Simulation summary

1. rock-salt ScN in Fm-3m, C substituting for N, 1 in 16: DFT-PBEsol a-axis lattice constant 4.484 Å, ⟨dNN⟩ (dopant site, 6-fold coordination) 2.259 Å, volume change per atom 0.803 %